- gaseous ZrF4(PMe3), name: tetrafluoro(trimethylphosphine)zirconium: r²SCAN-D4//ωB97X-D3(BJ) (remark: not checked against measurements; the ion is at best metastable) anion vertical detachment energy 0.89 eV
- gaseous GeHMe2Cl, name: chlorodimethylgermane: CCSD(T)//ωB97X-D3(BJ) (remark: not checked against measurements; the ion is at best metastable) anion vertical detachment energy 2.05 eV
- gaseous BCl3(PMe3), name: trichloro(trimethylphosphine)boron: r²SCAN-D4//ωB97X-D3(BJ) (remark: not checked against measurements; the ion is at best metastable) anion vertical detachment energy (the anion is in loosely held pieces) 2.07 eV
- gaseous RhMeCl2, name: dichloro(methyl)rhodium: CCSD(T)//ωB97X-D3(BJ) (remark: not checked against measurements) anion vertical detachment energy 3.52 eV
- gaseous PdH2, name: palladium dihydride: PBE0-D3(BJ)//ωB97X-D3(BJ) (remark: not checked against measurements) anion vertical detachment energy 2.65 eV
- gaseous RhI4, name: rhodium tetraiodide: ωB97M-V//ωB97X-D3(BJ) (remark: not checked against measurements; a ground state's spin is unsure; probably a little low, as the bonds to iodine come out too short) anion vertical detachment energy 4.40 eV
- gaseous RuCl4, name: ruthenium tetrachloride: ωB97M-V//ωB97X-D3(BJ) (remark: not checked against measurements) anion vertical detachment energy 5.01 eV
- gaseous Fe(CO)4(CNMe), name: tetracarbonyl(methyl isocyanide)iron: B2GP-PLYP-D3(BJ)//ωB97X-D3(BJ) (remark: not checked against measurements; spin-contaminated) anion vertical detachment energy (the anion is in loosely held pieces) 2.89 eV